crystal & space group & theory & net magnetic moment [μB per atom] \\
\hline
NiSrF6 & No. 166 & r2SCAN meta-GGA & 0.00 \\